Computed values

orthorhombic Zr2Co2In (Cmmm) was studied in r²SCAN, where its elastic constant (C44) equals 60.8 GPa, its elastic constant (C55) equals 63.0 GPa and its elastic constant (C66) equals 79.4 GPa.
orthorhombic Sr3Ni4As4 (Immm) was studied in r²SCAN, where its elastic constant (C44) equals 45.2 GPa, its elastic constant (C55) equals 42.7 GPa and its elastic constant (C66) equals 38.1 GPa.
Within r²SCAN, rhombohedral La2MgNbO6 (R-3) is found to have an elastic constant (C11) of 292 GPa, an elastic constant (C12) of 130 GPa, an elastic constant (C13) of 88.9 GPa, an elastic constant (C33) of 251 GPa, an elastic constant (C44) of 56.2 GPa and an elastic constant (C14) of 1.2 GPa.
orthorhombic BaSr2O3 (Immm) was studied in r²SCAN, where its elastic constant (C44) equals 45.2 GPa, its elastic constant (C55) equals 54.2 GPa and its elastic constant (C66) equals 46.0 GPa.
triclinic C12H14N4S2 (P-1) was studied in r²SCAN+rVV10, where its elastic constant (C11) equals 20.6 GPa, its elastic constant (C12) equals 13.2 GPa, its elastic constant (C13) equals 7.2 GPa, its elastic constant (C22) equals 18.8 GPa, its elastic constant (C23) equals 9.2 GPa and its elastic constant (C33) equals 19.9 GPa.
monoclinic Sr2GaGeN (P21/m) was studied in r²SCAN, where its elastic constant (C11) equals 109 GPa, its elastic constant (C12) equals 26.3 GPa, its elastic constant (C13) equals 32.2 GPa, its elastic constant (C22) equals 139 GPa, its elastic constant (C23) equals 19.6 GPa and its elastic constant (C33) equals 87.1 GPa.
monoclinic SrCoTeO6 (C2) was studied in r²SCAN+U, where its elastic constant (C46) equals -18.4 GPa.
Within r²SCAN, monoclinic IrAsP (P21) is found to have an elastic constant (C46) of -29.9 GPa.